Computed values

ZrAu₃ (space group Pmmn), +3% biaxial strain in the (010) plane
functional: EAM (force field)
remark: doubtful: it relaxed to a cell whose proportions differ from the given one's by over 8%
volume: 19.7 Å³/atom

Ti2NbN3 (space group Immm), -1% biaxial strain in the (010) plane
functional: GGA-PBEsol
volume: 9.6 Å³/atom